GaP (space group F-43m), recoiling P atom, bonded to 4 Ga, 144-atom cell at 0 K, kicked about 3° off [-1-1-1], 3° from pointing at a bonded neighbour, on a line that passes 0.1 Å from the Ga atom 2.4 Å ahead, one trajectory after a recoil of 14.3 eV | r2SCAN molecular dynamics (remark: the pseudopotentials are a few % off in the closest collision) | potential energy over the perfect crystal's (at 3.6 fs) 1.02 eV | potential energy over the perfect crystal's (at 6.12 fs) 3.55 eV | potential energy over the perfect crystal's (at 9.06 fs) 8.37 eV | potential energy over the perfect crystal's (at 12.87 fs) 10.61 eV | potential energy over the perfect crystal's (at 16.93 fs) 5.09 eV | potential energy over the perfect crystal's (at 26.25 fs) 1.44 eV
InGaAs2, arsenic recoil atom, CuAu-ordered ZB, first shell 2 Ga and 2 In, 144 atoms per supercell, 0 K, recoil direction [-1 0.25 0.08], 41° off the closest bond, b = 1.6 Å from the Ga atom 1.9 Å downstream, single run, ER = 17.2 eV | PBEsol on r2SCAN geometries (remark: not checked against measurements) | potential energy over the perfect crystal's (at the trajectory's highest frame) 11.83 eV